When the (001) surface of AuCu2Sn (Cmcm) (4.4 Å film) is calculated with PBE+D3(BJ), the mean density of states in a window of roughly ±0.2 eV centred on E_F is 0.488 states/eV per atom. When a (110)-oriented surface of TiN (4.5 Å film) is calculated with DFT-PBE, the surface formation energy is 2.8 J/m2. When CaSn3Se4 (Pm-3m) is calculated with vdW-DF-C09, the volume per atom is 27 Å^3/atom. When Ca on a lattice site in Sr (Fm-3m, #225) (1 in 27) is calculated with DFT-PBEsol (remark: doubtful), the ΔE_sub is 0.0 eV.